zinc-blende BeS [F-43m], interstitial S
functional: r2SCAN with HSE06 band edges
unpaired-spin count for q = +2: 0.00
unpaired-spin count for q = +1: 1
unpaired-spin count for q = 0: 0.00

ordered Mg0.5Hg0.25Cd0.25Se [I-42m], vacant Mg site
functional: r2SCAN+rVV10 with HSE06 band edges
remark: further charges may be stable
unpaired-spin count for q = +2: 0.00
unpaired-spin count for q = 0: 0.00
unpaired-spin count for q = -1: 1
unpaired-spin count for q = -2: 0.00

scheelite-type potassium tetraoxotechnetate(VII) [I41/a], W at the Tc position
functional: r2SCAN with HSE06 band edges
remark: further charges may be stable
unpaired-spin count for q = +1: 0.00
unpaired-spin count for q = 0: 1
unpaired-spin count for q = -1: 0.00

Cs4Mg3H10 [Cmce], Cu at the Mg position, 4a position with (x, y, z) = (0, 0, 0)
functional: r2SCAN with HSE06 band edges
remark: further charges may be stable
unpaired-spin count for q = +3: 0.00
unpaired-spin count for q = +2: 1
unpaired-spin count for q = +1: 0.00
unpaired-spin count for q = -1: 0.00

Ag2GaBO4 [I-4], Ga vacancy
functional: r2SCAN with HSE06 band edges
unpaired-spin count for q = +1: 0.00
unpaired-spin count for q = 0: 1
unpaired-spin count for q = -1: 0.00
unpaired-spin count for q = -2: 1

KDyS2 [R-3m], N at the S position
functional: r2SCAN+rVV10 with HSE06 band edges
unpaired-spin count for q = +2: 1
unpaired-spin count for q = +1: 0.00
unpaired-spin count for q = 0: 1
unpaired-spin count for q = -1: 0.00

Ga2SiSe [I-42d], Se on the Ga site
functional: r2SCAN with HSE06 band edges
unpaired-spin count for q = +1: 0.00
unpaired-spin count for q = 0: 1
unpaired-spin count for q = -1: 0.00

yttrium oxytungstate (Y2WO6) [P212121], Nb at the W position
functional: r2SCAN with HSE06 band edges
unpaired-spin count for q = +2: 1
unpaired-spin count for q = +1: 0.00
unpaired-spin count for q = 0: 1
unpaired-spin count for q = -1: 0.00

yttrium orthoscandate (YScO3) [P63cm], N at the O position, Wyckoff site 4b, x = 1/3, y = 2/3, z = 0.25
functional: r2SCAN with HSE06 band edges
unpaired-spin count for q = +3: 0.00
unpaired-spin count for q = +2: 1
unpaired-spin count for q = +1: 0.00
unpaired-spin count for q = 0: 1
unpaired-spin count for q = -1: 0.00

Cu2HgO4 [I41/a], Hg on the Cu site
functional: r2SCAN with HSE06 band edges
unpaired-spin count for q = +1: 0.00
unpaired-spin count for q = 0: 1

Sr2Ge2Se5 [P21/c], Sb on Se's site, site 4e at 0.1 0.09 0.94
functional: r2SCAN+rVV10 with HSE06 band edges
unpaired-spin count for q = +1: 0.00
unpaired-spin count for q = 0: 1
unpaired-spin count for q = -1: 0.00

pyrite-type SnO2 [Pa-3], Ga on Sn's site
functional: r2SCAN with HSE06 band edges
unpaired-spin count for q = +2: 1
unpaired-spin count for q = +1: 0.00
unpaired-spin count for q = 0: 1
unpaired-spin count for q = -1: 0.00